Simulation summary

Compound; System; Functional; Remark; Core-level Cl 2p3/2 binding energy (from the vacuum level of the adsorbate-free surface, calibrated to one measured line) [eV]
bare monoclinic HfO2(001); "Cl atom (in Cl4Si2; bonded to Si; one of 4 alike) of reacted Si2Cl6 (split into Cl4Si2 (on O) and 2 × Cl (on Hf)), coverage 0.95 per nm²"; r2SCAN ΔSCF on r2SCAN+rVV10 geometries; "its lab check passed, but had no case like this; the surface is metastable, as it has a lower form; other products may be lower"; 204.59